Relaxed structures from a DFT study of the aqueous cleavage of the Ge-Si bond of GeH2(SiH3)-SiH3 (a cluster model of SiGe) by OH⁻; 6 further explicit waters

They can include metastable forms and fragments. Learned potentials proposed many of the starting structures.

The reactants' complex (1 Ge, 21 H, 7 O and 2 Si atoms, charge -1, singlet), relaxed in B3LYP-D4 in a continuum of water:
31
pbc="F F F"
Si -0.855 0.594 -3.677
Ge 0.163 -1.391 -2.818
Si 2.531 -1.112 -2.645
O 0.494 1.104 0.196
O -2.003 0.594 -0.256
O 1.546 -1.177 0.827
O 0.17 1.927 2.607
O -1.781 -1.291 3.676
O 0.943 -0.616 3.467
O -2.498 1.121 2.413
H -0.418 1.789 -2.913
H -2.338 0.512 -3.643
H -0.433 0.772 -5.093
H -0.124 -2.554 -3.797
H -0.45 -1.785 -1.458
H 3.102 -1.015 -4.016
H 3.171 -2.262 -1.957
H 2.868 0.136 -1.917
H 0.961 1.631 -0.467
H -1.007 0.796 -0.145
H -2.037 -0.338 -0.514
H 0.99 -1.848 0.405
H 1.157 -0.284 0.515
H 0.357 1.699 1.621
H 0.562 2.798 2.77
H -2.133 -0.479 3.245
H -0.807 -1.148 3.648
H 0.743 0.335 3.316
H 1.187 -0.932 2.563
H -1.622 1.531 2.592
H -2.438 0.893 1.454

The products' complex (1 Ge, 21 H, 7 O and 2 Si atoms, charge -1, singlet), relaxed in B3LYP-D4 in a continuum of water:
31
pbc="F F F"
Si -3.479 0.301 -1.053
Ge -1.713 -1.293 -1.381
Si -1.746 0.031 2.896
O -0.137 -0.533 -1.049
O 1.506 -1.536 0.648
O 1.563 -0.196 -2.979
O 2.046 0.456 2.515
O -0.098 1.983 -0.439
O 3.446 -0.284 -0.941
O 2.579 2.108 0.265
H -3.329 1.45 -1.985
H -4.81 -0.322 -1.296
H -3.467 0.831 0.336
H -1.9 -2.52 -0.449
H -1.728 -1.812 -2.846
H -0.988 -0.208 4.149
H -3.2 0.005 3.193
H -1.425 -1.026 1.91
H 1.352 -2.485 0.753
H -1.383 1.359 2.344
H 0.795 -1.195 -0.012
H 1.559 -0.985 -3.54
H 0.848 -0.363 -2.272
H 2.264 1.133 1.837
H 1.813 -0.327 1.968
H -0.593 2.085 0.387
H -0.154 0.988 -0.66
H 2.906 -0.835 -0.33
H 2.889 -0.257 -1.756
H 1.63 2.123 -0.01
H 2.952 1.325 -0.202

An intermediate (1 Ge, 21 H, 7 O and 2 Si atoms, charge -1, singlet), relaxed in B3LYP-D4 in a continuum of water:
31
pbc="F F F"
Si 2.129 -0.047 3.241
Ge 0.724 1.727 2.439
Si 2.609 -0.071 -0.828
O 0.008 1.207 0.827
O -0.084 1.099 -2.713
O -0.072 -2.67 -0.852
O -1.463 -1.138 1.027
O -3.301 -0.373 -0.81
O -1.942 2.101 -0.875
O -1.51 -1.297 -2.774
H 1.847 -0.291 4.68
H 1.838 -1.283 2.474
H 3.561 0.306 3.089
H -0.535 1.961 3.292
H 1.465 3.059 2.202
H 3.72 0.088 0.199
H 3.469 0.045 -2.08
H 2.543 -1.599 -0.791
H 0.73 0.904 0.198
H 0.648 0.878 -2.09
H -0.753 1.541 -2.138
H -0.543 -2.222 -1.599
H 0.819 -2.277 -0.851
H -0.947 -1.744 0.446
H -0.941 -0.3 1.012
H -4.215 -0.6 -0.584
H -2.737 -0.704 -0.061
H -1.284 1.875 -0.173
H -2.553 1.332 -0.875
H -0.974 -0.47 -2.842
H -2.256 -1.038 -2.191
